Calculated properties

ZnMnF₆ [R3̄, No. 148] by r2SCAN+U -> magnetic moment 0.38 μB per atom; vs experiment: saturation moment per atom 0.359 μB (LiSbF6 type, 4.2 K, magnetization vs 1/H)
FeBe₂Si₂ [C2/m, No. 12] by r2SCAN (remark: the magnetic order is undecided) -> magnetic moment 0.17 μB per atom